First-principles data

1. uncovered (0001) face of cobalt, surface Co atom (bonded to 9 Co, and to Cl and Ta of the adsorbate; 0.1 Å above the adsorbate-free surface's top heavy atom; one of 2 alike) beside intact adsorbed TaCl5, coverage 1.19 per nm²: PBEsol ΔSCF on r2SCAN+rVV10 geometries (remark: its lab check passed, but had no case like this; about the mean of a spin-split line) core-level Co 2p3/2 binding-energy shift (relative to the substrate's own line) -0.13 eV